Simulation summary

When the aqueous conversion of [Ti(H3SiO4)2(OH)3(H2O)]⁻ (octahedral, singlet, ligand bound by 2 O, protonated at O ×6) to [TiO(H3SiO4)2(OH)]⁻ (tetrahedral, singlet, ligand bound by 2 O, protonated at O ×6) (balanced by liquid water; ligand, in any protonation state: silicate) is calculated with PBE0-D3(BJ)/SMD//B3LYP-D4 with no outer waters (remark: not checked against measurements), the standard free energy change ΔG° at 25 °C is -28.3 kJ/mol.
We ran rev-vdW-DF2 on the band of the Al-O stretch of OH bonded to two Al and Hf (mixed with the Hf-O stretch of OH bonded to Hf; one mode per cell) at the reacting site after the step O-HfCl3* + H2O → O-HfCl2(OH)* + HCl (earlier: HfCl4 binds at O-H and loses Cl as HCl) on hydroxylated α-Al<sub>2</sub>O<sub>3</sub>(0001) surface with 15.3 bridging OH groups per nm² (cell covering 1.4 square nanometres) (remark: the product may have lower forms) and found that its average length of the stretching bonds is 1.866 angstrom.
We ran r²SCAN+rVV10 on the band of the Si-O stretch of OH bonded to Si (mixed with the motion of the slab's own bonds; 4 modes per cell) at the reacting site after the step O-H* + SiMe3(NEt2) → O-SiMe2(NEt2)* + CH4 on amorphous SiO2 with 4.1 OH per nm² (1.5 nm² cell) (remark: one small patch, and a learned potential made the glass; the product may have lower forms) and found that its average length of the stretching bonds is 1.615 angstrom, its longitudinal Cartesian force constant between the bonded atoms is 27.7 eV/Å² and its participation of the named motion in the band is 60 %.
We ran PBEsol on wurtzite AlN with Li on 4.17% of the cation sites and Ta on 4.17% of the cation sites (stress-free, one quasi-random Al44Li2Ta2N48 cell, lowest unconstrained path found for polarization reversal in 48 formula units) (remark: not checked against measurements) and found that its barrier height for polarization switching is 75.2 meV per formula unit.